Computed values

Formula; Symmetry; Functional; Formation energy from the elements [eV per atom]
InGaSe2; P3m1; rev-vdW-DF2; -0.50
monoclinic Ga3In3AsP5; Pm; PET-MAD-S 1.6 (machine-learned potential); -0.33